With GGA-PBE, we obtain for LaScO3 (P3m1) a hole effective mass mh* harmonically averaged over directions of 1.903 m0.
Calculations on ceria (CeO2) (Fm-3m) (+4.5% uniaxial strain along [111]) with GGA-PBE yield a strain energy of 9.895 meV atom⁻¹ and a uniaxial stress (tension positive) of 5.174 GPa.